Crystal  Space group  System  Method  E$_{vac}$ − E$_{CBM}$ [eV]
monoclinic ScInZnSe$_3$  No. 11  (010) face, slab thickness = 5.8 Å  DFT (r2SCAN)  3.51
YCuS2  P212121  (001) surface, 12.4 Å film  DFT (r2SCAN)  4.23